At the HISS level, O-vacancy defect in an a-In-Sb-O film composition of In:Sb = 5:1 (atomic) (remark: a learned potential made the glass; leaves out levels buried in the valence band; some of its traps are shallow in r2SCAN, and may ionise in a larger cell) shows a site-to-site standard deviation of the filled Kohn-Sham defect level, q = 0 of 0.50 eV.

According to HISS, an O vacancy holding one H in amorphous In-W oxide (In:W = 14:1) (remark: a learned potential made the glass; not checked against measurements; leaves out levels buried in the valence band; some of its traps are shallow in r2SCAN, and may ionise in a larger cell) has a site-to-site standard deviation of the filled Kohn-Sham defect level, q = -1 of 0.46 eV.

At the DFT-HSE06 level, H_O in a-SnZnO (Sn:Zn = 1:1) (remark: a learned potential made the glass; not checked against measurements; leaves out levels buried in the valence band; some of its traps are shallow in r2SCAN, and may ionise in a larger cell) shows a site-to-site standard deviation of the filled Kohn-Sham defect level, q = -1 of 0.46 eV.

At the DD-PBE0 level, interstitial hydrogen in amorphous gallium tin oxide (Ga:Sn = 1:1) (remark: a learned potential made the glass; not checked against measurements; leaves out levels buried in the valence band; some of its traps are shallow in r2SCAN, and may ionise in a larger cell) shows a site-to-site standard deviation of the filled KS defect state, q = -1, hydroxyl plus two trapped electrons of 0.47 eV.

At the HISS level, H_O in a-InSiO (In:Si = 5:1) (remark: a learned potential made the glass; not checked against measurements; leaves out levels buried in the valence band; some of its traps are shallow in r2SCAN, and may ionise in a larger cell) shows a site-to-site standard deviation of the filled Kohn-Sham defect level, q = -1 of 0.38 eV.

According to HISS, interstitial hydrogen in amorphous indium tin oxide (In:Sn = 9:1) (remark: a learned potential made the glass; not checked against measurements; leaves out levels buried in the valence band; some of its traps are shallow in r2SCAN, and may ionise in a larger cell) has a site-to-site standard deviation of the filled KS defect state, q = -1, hydroxyl plus two trapped electrons of 0.61 eV.